Calculated properties

crystal; symmetry; system; method; result
RbKCdO2; I4mm; -3% biaxial strain in the (001) plane; MACE-MPA-0+D3(BJ) (machine-learned potential); V/N 22.4 Å^3/atom
orthorhombic Ni2AgSn; Ama2; at 6 GPa; HSE; DOS near EF (about ±0.2 eV) 0.393 states/eV per atom
hexagonal TaTe2; P-6m2; -; LDA; DOS near EF (about ±0.4 eV) 0.701 states/eV per atom
tetragonal CrCo7; P4/mmm; under biaxial strain of -3% in the (001) plane; TASK; computed E_gap 0.00 eV
zinc-blende MgSe; F-43m; +3.38% shear strain between [001] and [110]; PET-MAD-S 1.6 (machine-learned potential); "strain energy Es 2.563 meV/atom; shearing stress 0.897 GPa"
orthorhombic SrSn2Se3; Immm; -2.4% [010] uniaxial strain; HSE; "computed minimum direct band gap 1.002 eV; strain energy Es 7.013 meV/atom; uniaxial stress (+ tensile, − compressive) -3.358 GPa"
TaAg6Sb; P4/mmm; -; r²SCAN; lowest q = 0 optical phonon frequency ν_opt (minus sign if imaginary) 53.54 cm-1
orthorhombic Pt5Cu; Cmmm; -; rVV10; DOS near EF (about ±0.2 eV) 1.014 states/eV per atom